{"formula": "conversion of cyclo[CH2CH2CHCHCH] to cyclopentadiene and atomic hydrogen (all species adsorbed) on the aluminum/ruthenium-terminated (110) plane of RuAl", "xc": "rev-vdW-DF2", "remark": "not checked against measurements", "ΔE_rxn (species adsorbed separately) [eV]": -0.49}
{"formula": "reaction Al(C2H5)3* + ZrCpCl3* → Al(C2H5)3Cl* + ZrCpCl2* on Al-terminated D023-ZrAl3(110)", "xc": "rev-vdW-DF2", "remark": "this method puts whole depositions too far uphill", "ΔE_rxn (species adsorbed separately) [eV]": -0.02}
{"formula": "reaction SiHCl3* → SiHCl2* + Cl* on Si-terminated Mo3Si(110) precovered with 3.7 N(CH3)2 per nm²", "case": "1.35 nm² of surface per periodic cell", "xc": "optB88-vdW//rev-vdW-DF2", "remark": "not checked against measurements; the layer rearranges into a higher form than its reference, and a lower one may exist; the search may have missed a lower arrangement of the layer", "ΔE_rxn (species adsorbed separately) [eV]": -0.84}
{"formula": "Ti(C6H6)* dissociation to Ti* + C6H6* over N/Ti-terminated TiN(100)", "xc": "r2SCAN+rVV10//rev-vdW-DF2", "remark": "this method puts whole depositions too far uphill", "ΔE_rxn (species adsorbed separately) [eV]": 1.93}